Calculated properties

1. MgNi2Al [P4/mmm], (110) surface, 8.1 Å film: r2SCAN nearest-neighbor distance averaged over all atoms 2.453 angstrom, separation of the film's two opposite outermost atomic planes 6.569 angstrom, separation of the closest pair of atoms 2.343 angstrom